* amorphous SiO2/largely crystalline HfO2 with an oxide layer whose cations are 75% Ta and 25% Dy: r2SCAN with HSE06's opening (remark: a learned potential made the glass; 4f levels left out) calculated VBM-to-CBM gap of the slab 4.786 eV
* amorphous SiO2/largely crystalline HfO2 with an oxide layer whose cations are 50% Be and 50% P: r2SCAN with HSE06's opening (remark: a learned potential made the glass) calculated VBM-to-CBM gap of the slab 4.836 eV
* amorphous SiO2/largely crystalline HfO2 with an oxide layer whose cations are 50% P and 50% Y: r2SCAN with HSE06's opening (remark: a learned potential made the glass) calculated VBM-to-CBM gap of the slab 4.887 eV
* amorphous SiO2/largely crystalline HfO2 with an oxide layer whose cations are 50% Al and 50% Zr: r2SCAN with HSE06's opening (remark: a learned potential made the glass) calculated VBM-to-CBM gap of the slab 4.997 eV
* amorphous SiO2/largely crystalline HfO2 with an oxide layer whose cations are 50% In and 50% U: r2SCAN with HSE06's opening (remark: a learned potential made the glass) calculated VBM-to-CBM gap of the slab 2.859 eV
* amorphous SiO2/largely crystalline HfO2 with an oxide layer whose cations are 50% Cs and 50% Tl: r2SCAN with HSE06's opening (remark: a learned potential made the glass) calculated VBM-to-CBM gap of the slab 3.529 eV
* amorphous SiO2/largely crystalline HfO2 with an oxide layer whose cations are 50% Nb and 50% Tb: r2SCAN with HSE06's opening (remark: a learned potential made the glass; 4f levels left out) calculated VBM-to-CBM gap of the slab 4.361 eV
* amorphous SiO2/largely crystalline HfO2 with an oxide layer whose cations are 75% Tm and 25% In: r2SCAN with HSE06's opening (remark: a learned potential made the glass; 4f levels left out) calculated VBM-to-CBM gap of the slab 4.568 eV
* amorphous SiO2/largely crystalline HfO2 with an oxide layer of 50% La and 50% Sm: r2SCAN with HSE06's opening (remark: a learned potential made the glass; 4f levels left out) calculated VBM-to-CBM gap of the slab 4.947 eV
* amorphous SiO2/largely crystalline HfO2 with an oxide layer of 50% V and 50% Y: r2SCAN with HSE06's opening (remark: a learned potential made the glass) calculated VBM-to-CBM gap of the slab 3.272 eV
* amorphous SiO2/largely crystalline HfO2 with an oxide layer whose cations are 75% Ti and 25% Pm: r2SCAN with HSE06's opening (remark: a learned potential made the glass; 4f levels left out) calculated VBM-to-CBM gap of the slab 4.306 eV
* amorphous SiO2/largely crystalline HfO2 with an oxide layer of 50% Sm and 50% V: r2SCAN with HSE06's opening (remark: a learned potential made the glass; 4f levels left out) calculated VBM-to-CBM gap of the slab 3.288 eV
* amorphous SiO2/largely crystalline HfO2 with an oxide layer whose cations are 75% P and 25% Li: r2SCAN with HSE06's opening (remark: a learned potential made the glass) calculated VBM-to-CBM gap of the slab 4.635 eV
* amorphous SiO2/largely crystalline HfO2 with an oxide layer whose cations are 50% Ce and 50% Nb: r2SCAN with HSE06's opening (remark: a learned potential made the glass) calculated VBM-to-CBM gap of the slab 2.794 eV
* amorphous SiO2/largely crystalline HfO2 with an oxide layer whose cations are 75% Zr and 25% B: r2SCAN with HSE06's opening (remark: a learned potential made the glass) calculated VBM-to-CBM gap of the slab 5.074 eV
* amorphous SiO2/largely crystalline HfO2 with an oxide layer whose cations are 75% Sc and 25% Al: r2SCAN with HSE06's opening (remark: a learned potential made the glass) calculated VBM-to-CBM gap of the slab 5.081 eV